Simulation summary

Crystal; Symmetry; Case; Theory; Remark; Result
CuPN2; I-42d; -; hybrid DFT (HSE06); -; "calculated maximum bandgap in the neighbourhood of the Fermi energy 3.359 eV; calculated HOMO-LUMO energy gap ΔEHL 3.359 eV"
SrNi2As2O8; R-3; neutral As-on-Ni antisite, 52-atom cell; DD-RSH-CAM; doubtful: the moment doesn't fit the electron count, so bands are partly filled on this k-mesh; "calculated maximum bandgap in the neighbourhood of the Fermi energy 4.578 eV; calculated HOMO-LUMO energy gap ΔEHL 0.000 eV; M_tot per cell 14 μB; maximum atom-resolved spin moment 1.853 μB"
ordered MoS0.25Se1.5Te0.25; P3m1, trigonal; Cl at the Se position (site 2 of 6), on 1 of 24 sublattice sites; HSE06+D3(BJ); -; "calculated maximum bandgap in the neighbourhood of the Fermi energy 0.921 eV; calculated HOMO-LUMO energy gap ΔEHL 0.000 eV"
ordered Hg0.5Zn0.5S; Pmc2_1, orthorhombic; Cu at the Zn position, on 1 of 8 sublattice sites; hybrid DFT (HSE06); -; "calculated maximum bandgap in the neighbourhood of the Fermi energy 1.396 eV; calculated HOMO-LUMO energy gap ΔEHL 0.000 eV"
Ga7P6As; R3m, rhombohedral; Zn at the Ga position (site 6 of 7), on 1 of 21 sublattice sites; DFT (r2SCAN); -; "calculated maximum bandgap in the neighbourhood of the Fermi energy 1.431 eV; calculated HOMO-LUMO energy gap ΔEHL 0.000 eV"
ordered Mg0.375Zn0.625S0.625Te0.375; P3m1, trigonal; -; HISS; -; "calculated maximum bandgap in the neighbourhood of the Fermi energy 1.667 eV; calculated HOMO-LUMO energy gap ΔEHL 1.667 eV"
Cs2PdH2; Pnnm, orthorhombic; -; DFT (LDA); -; "calculated maximum bandgap in the neighbourhood of the Fermi energy 1.767 eV; calculated HOMO-LUMO energy gap ΔEHL 1.767 eV"
CsGaSe2; C2, monoclinic; neutral vacancy on the Cs sublattice, 32-atom host supercell; hybrid DFT (HSE06); -; "calculated maximum bandgap in the neighbourhood of the Fermi energy 3.232 eV; calculated HOMO-LUMO energy gap ΔEHL 0.000 eV; M_tot per cell 1 μB; maximum atom-resolved spin moment 0.117 μB"
AsTe2; P2_1, monoclinic; -; HSE06+D3(BJ); -; "calculated maximum bandgap in the neighbourhood of the Fermi energy 0.334 eV; calculated HOMO-LUMO energy gap ΔEHL 0.334 eV"
In6GaPAs6; Imm2; neutral As vacancy (site 1 of 6), 28-atom cell; hybrid DFT (HSE06); -; "calculated maximum bandgap in the neighbourhood of the Fermi energy 0.260 eV; calculated HOMO-LUMO energy gap ΔEHL 0.000 eV"
KLaSiS4; P2_1, monoclinic; Pb at the K position, on 1 of 4 sublattice sites; hybrid DFT (HSE06); -; "calculated maximum bandgap in the neighbourhood of the Fermi energy 2.282 eV; calculated HOMO-LUMO energy gap ΔEHL 0.956 eV; M_tot per cell 1 μB; maximum atom-resolved spin moment 0.250 μB"
Zr2TiS6; P-3m1, trigonal; N at the S position (site 2 of 3), on 1 of 24 sublattice sites; DD-PBE0; -; "calculated maximum bandgap in the neighbourhood of the Fermi energy 0.397 eV; calculated HOMO-LUMO energy gap ΔEHL 0.000 eV"